Calculated properties

| compound | symmetry | system | theory | remark | result |
|---|---|---|---|---|---|
| GaN | - | complex of F substituting for N and Ca substituting for Ga, charge -1, atom: F with 2 Ga at 1.88 to 2.11 Å and 1 Ca at 2.14 Å, part of the defect | PBEsol ΔSCF on r2SCAN geometries | such values missed their lab check, which had only other elements | F 1s BE shift referenced to the fluorine-on-nitrogen defect with charge +2 -2.22 eV |
| free-standing (111) slab of monoclinic (P21/c) Hf₀.₅Zr₀.₅O₂ with 6 cation layers | - | Hf/Zr alternating plane by plane, clean surfaces, 2 substitutional Gd at Hf sites with 1 O vacancy in a 49 Å² lateral cell, dopants in the surface cation layer | one-shot HSE06 on r2SCAN+rVV10 orbitals and geometries | not checked against measurements; the k-mesh can miss a band edge; 4f levels left out | ionisation energy I for the face near the dopant sites 7.42 eV; ionization energy at the surface far from the dopants 7.78 eV; E_EA at the dopant-side face 2.07 eV; χ (surface far from the dopants) 2.43 eV; computed band-gap energy (counting any surface states) 5.3 eV |
| reaction Ni(iPr-dad)2* → Ni(iPr-dad)* + iPr-dad* on Ni/Si-terminated NiSi(111) precovered with 2.6 Si per nm² | - | 1.54 nm² cell, iPr-dad: 1,4-diisopropyl-1,4-diazabutadiene | harmonic transition-state theory on r2SCAN+rVV10//rev-vdW-DF2 | the same calculation in rev-vdW-DF2 missed its lab check on clean surfaces' barriers; the saddle has no imaginary mode on a rigid slab; the surface itself rearranges; DFT didn't follow the whole path; may be too fast, as any rise to the separated fragments isn't counted | lg(k_fwd/s⁻¹) at 200 °C 7.8; lg(k_fwd/s⁻¹) at 300 °C 8.6; lg(k_fwd/s⁻¹) at 400 °C 9.1; log10 of the reaction probability per incident gas molecule at 300 °C 0.0 |
| ZnF₂ surface with (101) orientation | - | reaction Zn* + 2 F* + Al(CH3)3(g) → Zn vacancy + ZnF(CH3)(g) + AlF(CH3)2(g) at a top Zn atom (originally bonded to 5 F), 1.32 nm² surface cell | rev-vdW-DF2//r2SCAN+rVV10 | r2SCAN+rVV10 missed its lab check on which materials etch | overall reaction energy per removed atom 1.44 eV |
| gas-phase ion-pair formation e⁻ + ScPhCl2 → ScPhCl⁺ + Cl⁻ + e⁻ | - | - | r2SCAN-D4//ωB97X-D3(BJ) | not checked against measurements | thermochemical threshold at 0 K 7.75 eV |
| AlTa₂C | P6₃/mmc | vacancy-mediated migration of Zr, begun from Zr on an Al site and an Al vacancy, lowest pair configuration with Zr relocated to an Ta site | PBEsol on r2SCAN geometries | not checked against measurements; activation energies built on it missed their lab check | E_m in the (001) plane 1.18 eV; maximum saddle-point energy of the dopant-moving jumps, with the lowest dopant–vacancy pair as zero 1.18 eV |
| bare Mo(110) | - | surface Mo atom (bonded to 10 Mo, and to 2 C of the adsorbate; 0.2 Å above the adsorbate-free surface's top heavy atom; one of 2 alike) beside intact adsorbed Cr(CO)6, coverage 0.89 per nm² | RPBE ΔSCF on r2SCAN+rVV10 geometries | its lab check passed, but had no case like this | E_B(Mo 3d5/2) (E_F = 0, calibrated to one experimental line) 227.87 eV; Mo 3d5/2 binding energy shift relative to the substrate peak -0.03 eV |
| ZrSiO₄ | I4₁/amd | complex of F substituting for O and Al substituting for Si, charge -1, spin 1/2, about Cs symmetry, nucleus: Al with 3 O at 1.70 to 1.71 Å and 1 F at 1.74 Å, part of the defect, 3.86 Å from the atom with the most spin | DD-PBE0 on HSE06 geometries | the isotropic part lacks core polarization | isotropic ²⁷Al HFCC -0.05 MHz; ²⁷Al dipolar hyperfine coupling b (A_∥ = a_iso + 2b) 0.28 MHz |
| a bilayer of GaSe-type Ga2SeTe (Se-Ga-Ga-Te from the bottom) on ZrSe2 in AbC CbbC stacking | - | sites lettered from the bottom, anions in capitals, strained to a common lattice | HSE06-D3(BJ) on r2SCAN+rVV10 geometries | not checked against measurements; sensitive to the layer spacing, which this method didn't relax | energy relative to AbC AccA stacking 122.23 meV per unit cell |
| SiO₂ (amorphous, surface OH: 4.1 nm⁻²) | - | band of the N-C stretch of CH2 bonded to C and N (mixed with the C-C stretch of CH3 bonded to C; 2 modes per cell) at the reacting site after the step O-H* + Hf(NEtMe)4 → O-Hf(NEtMe)3* + HNEtMe, cell area 1.5 nm² | rev-vdW-DF2 | one small patch, and a learned potential made the glass; the product may have lower forms | bond length averaged over the stretching bonds 1.472 angstrom |
| gaseous WCl5(py)⁺ | - | singlet, cation of: pentachloro(pyridine)tungsten | ωB97X-D3(BJ) | - | ZPE correction 2.727 eV |
| sinoite (Si₂N₂O) | - | Co substituting for Si, charge -1, spin 2, about C1 symmetry, nucleus: O with 1 Si at 1.59 Å and 1 Co at 1.79 Å, 1.79 Å from the atom with the most spin | DFT-HSE06 | - | l = 1 component of the spin population in the atom's PAW sphere 0.150 electrons |